DFT results

Q: What does transition-state theory on optB88-vdW//r2SCAN+rVV10 give for MoO2Cl2 adsorbed on a full inhibitor layer of aniline (bound by aniline → C6H6N* + ½ H2; 2.0 per nm²) on bare W(110) (1.48 nm² cell, gas at 10 Pa) (remark: not checked against measurements; with estimated vibrations)?
A: The log₁₀ of the equilibrium fractional surface coverage of the undissociated molecule at 400 °C, reactions excluded is 0.0.

Task: estimate the transition-state theory on optB88-vdW//r2SCAN+rVV10 result for AlCl3 adsorbed on a full inhibitor layer of (dimethylamino)trimethylsilane (bound by SiMe3(NMe2) + H* → SiC3H9* + C2H7N; 2.8 per nm²) on amorphous SiO2 film surface with an areal OH density of 4.1/nm² (1.45 nm² cell, gas at 10 Pa) (remark: not checked against measurements; one patch of a glass that a learned potential made; the slab has a lower form; with estimated vibrations).
Answer: log₁₀ of the equilibrium fractional surface coverage of the undissociated molecule at 250 °C, reactions excluded -5.0